Calculated properties

| formula | symmetry | case | functional | result |
|---|---|---|---|---|
| MgH2O2 | - | 2D sheet | PBEsol | calculated largest gap near EF 3.295 eV; calculated E_LUMO − E_HOMO 3.295 eV |
| 1T-SnSe2 | No. 164 | 2D sheet, 1 ML | PBE | ionization energy 5.78 eV |
| TiSiO4 | Cmmm | - | MACE-MPA-0+D3(BJ) (machine-learned potential) | incompressibility 262 GPa |
| monoclinic BaHgPb | No. 12 | - | PET-OMAD-S (machine-learned potential) | atomic volume 32.2 Å³/atom |